Computed values

At the rev-vdW-DF2 level, Si substituting for one Co atom at a depth of 1.9 Å in Co/Si-terminated CoSi2(110) (remark: metastable, as a structure with a displaced host atom lies lower) shows a height of Si above the clean surface's top atoms of -1.80 Å, a displacement of Si from the lattice site of 0.13 Å, a distance from Si to the nearest Si of 2.47 Å, a Bader charge of Si of -0.60 e and a largest displacement of a host atom of 0.34 Å.
At the rev-vdW-DF2 level, substitutional Si at a site 4.2 Å below the Ru(0001) surface shows a height of Si above the clean surface's top atoms of -4.22 Å, a displacement of Si from the lattice site of 0.03 Å, a distance from Si to the nearest Ru of 2.64 Å, a Bader charge of Si of 0.33 e and a largest displacement of a host atom of 0.03 Å.
According to rev-vdW-DF2, Si in place of one Mo atom 2.3 Å below the Mo/Si-terminated tetragonal MoSi2(110) surface (Si relaxes off the site) (remark: metastable, as a structure with a displaced host atom lies lower) has a height of Si above the clean surface's top atoms of -1.49 Å, a displacement of Si from the lattice site of 0.81 Å, a distance from Si to the nearest Si of 2.51 Å, a distance from Si to the nearest Mo of 2.60 Å, a Bader charge of Si of 0.01 e and a largest displacement of a host atom of 0.61 Å.
According to rev-vdW-DF2, Si_Al in RhAl(110) (Al/Rh-terminated, site depth 4.3 Å) has a height of Si above the clean surface's top atoms of -4.31 Å, a displacement of Si from the lattice site of 0.00 Å, a distance from Si to the nearest Rh of 2.48 Å, a distance from Si to the nearest Al of 3.01 Å, a Bader charge of Si of 0.77 e and a largest displacement of a host atom of 0.07 Å.
According to rev-vdW-DF2, surface-bound atomic silicon on iridium (111) (1.7 Si atoms/nm², most stable site) has a height of Si above the clean surface's top atoms of 1.75 Å, a distance from Si to the nearest Ir of 2.38 Å and a Bader charge of Si of 0.96 e.
At the rev-vdW-DF2 level, Si in place of one Al atom 2.8 Å below the Al-terminated RuAl(100) surface shows a height of Si above the clean surface's top atoms of -2.83 Å, a displacement of Si from the lattice site of 0.02 Å, a distance from Si to the nearest Ru of 2.53 Å, a distance from Si to the nearest Al of 2.85 Å, a Bader charge of Si of 0.56 e and a largest displacement of a host atom of 0.06 Å.
According to rev-vdW-DF2, Si-substituted θ-CuAl2(001) (Al-terminated, one Al → Si, site depth 4.7 Å) has a height of Si above the clean surface's top atoms of -4.71 Å, a displacement of Si from the lattice site of 0.01 Å, a distance from Si to the nearest Cu of 2.54 Å, a distance from Si to the nearest Al of 2.59 Å, a Bader charge of Si of -0.60 e and a largest displacement of a host atom of 0.12 Å.
At the rev-vdW-DF2 level, Si in place of one W atom in the top plane of the W(110) surface shows a height of Si above the clean surface's top atoms of 0.09 Å, a displacement of Si from the lattice site of 0.09 Å, a distance from Si to the nearest W of 2.74 Å, a Bader charge of Si of -0.40 e and a largest displacement of a host atom of 0.04 Å.
At the rev-vdW-DF2 level, Si in place of one W atom 5.1 Å below the Si-terminated tetragonal WSi2(112) surface shows a height of Si above the clean surface's top atoms of -4.77 Å, a displacement of Si from the lattice site of 0.39 Å, a distance from Si to the nearest Si of 2.49 Å, a distance from Si to the nearest W of 2.90 Å, a Bader charge of Si of 0.01 e and a largest displacement of a host atom of 0.29 Å.
According to rev-vdW-DF2, substitutional Si at a site 3.6 Å below the Cu(100) surface has a height of Si above the clean surface's top atoms of -3.54 Å, a displacement of Si from the lattice site of 0.02 Å, a distance from Si to the nearest Cu of 2.54 Å, a Bader charge of Si of 0.14 e and a largest displacement of a host atom of 0.08 Å.
According to rev-vdW-DF2, substitutional Si at a site 1.4 Å below the Mo(100) surface has a height of Si above the clean surface's top atoms of -1.59 Å, a displacement of Si from the lattice site of 0.25 Å, a distance from Si to the nearest Mo of 2.46 Å, a Bader charge of Si of -0.29 e and a largest displacement of a host atom of 0.50 Å.
At the rev-vdW-DF2 level, Si in place of one Al atom in the top plane of the Al/Ir-terminated IrAl(110) surface shows a height of Si above the clean surface's top atoms of -0.09 Å, a displacement of Si from the lattice site of 0.09 Å, a distance from Si to the nearest Ir of 2.54 Å, a distance from Si to the nearest Al of 3.06 Å, a Bader charge of Si of 0.73 e and a largest displacement of a host atom of 0.08 Å.